WC predicts that MgTiCuZn in F-43m, No. 216 has an energy of formation of -0.12 eV per atom. HSE06 predicts that BaO<sub>2</sub> in Immm, No. 71 has a computed band gap of 3.98 eV. PBEsol predicts that ZrTiGe in P4/nmm, No. 129 has a density of states within about 0.4 eV of the Fermi level of 0.821 states/eV per atom. PBEsol gives BaCu<sub>2</sub>GeS<sub>4</sub> in P3<sub>1</sub>21, No. 152 (remark: without LO-TO splitting) a top optical phonon of 384 cm⁻¹.